Calculations on ordered In₀.₆₂₅Ga₀.₃₇₅Te₀.₃₇₅Se₀.₆₂₅ in Cm (-3% axial strain in the [010] direction) with LDA yield a V/N of 28.3 A^3/atom.